compound & space group & case & theory & computed band gap [eV] \\
\hline
CsRb2InBr3Cl & Pm & +1.6% equibiaxial strain in (001) & sX-LDA & 3.60 \\
Ge3S2Se & C2/c & - & r2SCAN meta-GGA & 0.00 \\